Within CCSD(T)//ωB97X-D3(BJ), the gas-phase ion-pair formation e⁻ + Te(NMe2) → Te⁻ + NMe2⁺ (rearranged) + e⁻ (remark: not checked against measurements) is found to have a thermochemical threshold at 0 K of 5.72 eV.
the gas-phase dissociative ionization e⁻ + Fe(CO)3(thf) → Fe(CO)3⁺ + THF + 2 e⁻ (thf: tetrahydrofuran) was studied in r2SCAN-D4//ωB97X-D3(BJ) (remark: not checked against measurements), where its thermochemical threshold at 0 K equals 8.97 eV.
the gas-phase dissociative ionization e⁻ + SeCl(NHtBu) → Se(NHtBu) + Cl⁺ + 2 e⁻ was studied in r2SCAN-D4//ωB97X-D3(BJ) (remark: not checked against measurements), where its thermochemical threshold at 0 K equals 15.61 eV.
Within CCSD(T)//ωB97X-D3(BJ), the gas-phase dissociative electron attachment e⁻ + InH(NMe2)2 → In(NMe2)2 + H⁻ (remark: not checked against measurements) is found to have a thermochemical threshold at 0 K of 2.25 eV.
gas-phase electron-impact dissociative ionization of NbCl5·py to NbCl4·py⁺ + a neutral Cl atom, with 2 electrons outgoing (py: pyridine) was studied in PBE0-D3(BJ)//ωB97X-D3(BJ) (remark: not checked against measurements), where its thermochemical threshold at 0 K equals 9.97 eV.
the gas-phase dissociative ionization e⁻ + Ti(OMe)4(NHMe2) → Ti(OMe)3(NHMe2) + OCH3⁺ (rearranged) + 2 e⁻ was studied in r2SCAN-D4//ωB97X-D3(BJ) (remark: not checked against measurements), where its thermochemical threshold at 0 K equals 11.47 eV.
the gas-phase dissociative ionization e⁻ + BMe(NMe2)2 → BMe(NMe2)⁺ + NMe2 + 2 e⁻ was studied in CCSD(T)//ωB97X-D3(BJ) (remark: not checked against measurements), where its thermochemical threshold at 0 K equals 10.38 eV.
the gas-phase dissociative ionization e⁻ + SiMe2(NMe2) → SiMe2 + NMe2⁺ (rearranged) + 2 e⁻ was studied in r2SCAN-D4//ωB97X-D3(BJ) (remark: not checked against measurements), where its thermochemical threshold at 0 K equals 8.97 eV.
the gas-phase dissociative electron attachment e⁻ + Pt(NH2)(acac) → Pt(acac) + NH2⁻ (acac: acetylacetonato) was studied in B2GP-PLYP-D3(BJ)//ωB97X-D3(BJ) (remark: not checked against measurements), where its thermochemical threshold at 0 K equals 3.02 eV.
the gas-phase dissociative ionization e⁻ + CoCl2(thf) → CoCl2 + THF⁺ + 2 e⁻ (thf: tetrahydrofuran) was studied in ωB97M-V//ωB97X-D3(BJ) (remark: not checked against measurements), where its thermochemical threshold at 0 K equals 10.23 eV.
Within r2SCAN-D4//ωB97X-D3(BJ), the gas-phase ion-pair formation e⁻ + IrCp(NCMe) → Ir(NCMe)⁺ + Cp⁻ + e⁻ (NCMe: acetonitrile) (remark: not checked against measurements) is found to have a thermochemical threshold at 0 K of 10.14 eV.
Within CCSD(T)//ωB97X-D3(BJ), the gas-phase ion-pair formation e⁻ + InF3(NCMe) → InF3⁻ + MeCN⁺ + e⁻ (NCMe: acetonitrile) (remark: not checked against measurements) is found to have a thermochemical threshold at 0 K of 10.83 eV.
the gas-phase dissociative electron attachment e⁻ + RhCp(NCMe) → RhCp⁻ + MeCN (NCMe: acetonitrile) was studied in r2SCAN-D4//ωB97X-D3(BJ) (remark: not checked against measurements), where its thermochemical threshold at 0 K equals 1.13 eV.
the gas-phase dissociative ionization e⁻ + ScEt2(OH) → ScEt2⁺ (rearranged) + OH + 2 e⁻ was studied in CCSD(T)//ωB97X-D3(BJ) (remark: not checked against measurements), where its thermochemical threshold at 0 K equals 11.12 eV.
the gas-phase dissociative ionization e⁻ + B(NH2)(NHtBu)2 → B(NH2)(NHtBu) + NHtBu⁺ (rearranged) + 2 e⁻ was studied in B2GP-PLYP-D3(BJ)//ωB97X-D3(BJ) (remark: not checked against measurements), where its thermochemical threshold at 0 K equals 9.82 eV.
the gas-phase dissociative electron attachment e⁻ + P(OEt)3 → P(OEt)2⁻ + OEt was studied in CCSD(T)//ωB97X-D3(BJ) (remark: not checked against measurements; a structure keeps a stray imaginary mode), where its thermochemical threshold at 0 K equals 3.41 eV.
the gas-phase dissociative ionization e⁻ + Zr(tBu)(OMe)3 → Zr(tBu)(OMe)2⁺ + OCH3 + 2 e⁻ was studied in ωB97M-V//ωB97X-D3(BJ) (remark: not checked against measurements), where its thermochemical threshold at 0 K equals 10.44 eV.
Within B2GP-PLYP-D3(BJ)//ωB97X-D3(BJ), the gas-phase dissociative ionization e⁻ + NiH(dmamp) → NiH + dmamp⁺ (rearranged) + 2 e⁻ (dmamp: 1-dimethylamino-2-methyl-2-propoxo) (remark: not checked against measurements; spin-contaminated) is found to have a thermochemical threshold at 0 K of 8.75 eV.
dissociative attachment of a free electron to gas-phase V(tBu)Cl3, producing VCl3 and the t-butyl anion was studied in PBE0-D3(BJ)//ωB97X-D3(BJ) (remark: not checked against measurements), where its thermochemical threshold at 0 K equals 1.80 eV.
Within ωB97M-V//ωB97X-D3(BJ), the gas-phase ion-pair formation e⁻ + SbCl2(OiPr) → SbCl(OiPr)⁺ + Cl⁻ + e⁻ (remark: not checked against measurements) is found to have a thermochemical threshold at 0 K of 7.43 eV.
Within CCSD(T)//ωB97X-D3(BJ), the gas-phase dissociative ionization e⁻ + SiPhCl3 → SiPhCl2 + Cl⁺ + 2 e⁻ (remark: not checked against measurements) is found to have a thermochemical threshold at 0 K of 17.64 eV.
the gas-phase ion-pair formation e⁻ + Hf(NiPr2)(OMe)3 → Hf(NiPr2)(OMe)2⁺ (rearranged) + OCH3⁻ + e⁻ was studied in r2SCAN-D4//ωB97X-D3(BJ) (remark: not checked against measurements), where its thermochemical threshold at 0 K equals 8.81 eV.
the gas-phase dissociative ionization e⁻ + AsMe2(NEt2) → AsMe2 + NEt2⁺ (rearranged) + 2 e⁻ was studied in B2GP-PLYP-D3(BJ)//ωB97X-D3(BJ) (remark: not checked against measurements), where its thermochemical threshold at 0 K equals 7.45 eV.
the gas-phase dissociative ionization e⁻ + Cu(nacnac)(CNMe) → Cu(nacnac) + CNMe⁺ + 2 e⁻ (CNMe: methyl isocyanide, nacnac: N,N'-dimethyl-2,4-pentanediiminato) was studied in B2GP-PLYP-D3(BJ)//ωB97X-D3(BJ) (remark: not checked against measurements), where its thermochemical threshold at 0 K equals 12.89 eV.